SnTe (tin telluride), two-dimensional crystal, +0.75% uniaxial strain in its plane, at right angles to a shortest lattice vector; HSE06@PBE (remark: doubtful: the k-points may have missed a band edge, or a crossing of bands); computed lowest direct bandgap 0.918 eV
monoclinic ordered Mg0.6Cd0.2Hg0.2S0.2Se0.8 [No. 6]; DFT (PBE); computed lowest direct bandgap 0.796 eV
MgSn3O4 [Amm2]; hybrid DFT (HSE06) (remark: doubtful: the cells may differ in a second way, such as a distortion that only some of them made, so their differences needn't come from the stated change); computed lowest direct bandgap 1.212 eV
rhombohedral Zr3Ge3N8 [No. 146]; DFT (PBE); computed lowest direct bandgap 1.321 eV